First-principles data

Q: What does the study of doping limits (r²SCAN, against HSE06's band edges) give for Sn2ZnMgAs4 (I-4)?
A: The lowest Fermi level attainable by p-type doping, referenced to the VBM is 0.27 eV, the n-type Fermi-level limit below EC is -0.39 eV and the larger of the n-type and p-type doping limits is 0.27 eV.

Task: estimate the the study of doping limits (r²SCAN+rVV10, against HSE06's band edges) result for YKTe2 (R-3m).
Answer: lowest Fermi level attainable by p-type doping, referenced to the VBM -0.35 eV and n-type Fermi-level limit below EC -0.76 eV